stannite Cu2ZnGeS4 (I-42m, tetragonal) / r2SCAN / rms displacement along one axis at 298 K (Cu): 0.117 Å / rms displacement along one axis at 298 K (Zn): 0.104 Å / rms displacement along one axis at 298 K (Ge): 0.083 Å / rms displacement along one axis at 298 K (S): 0.089 Å
BaPtTeO6 (P312, trigonal), at a temperature of 600 K / r2SCAN / median speed (heat carriers along the best direction): 2.0 km/s / median lifetime (heat carriers along the best direction): 5.5 ps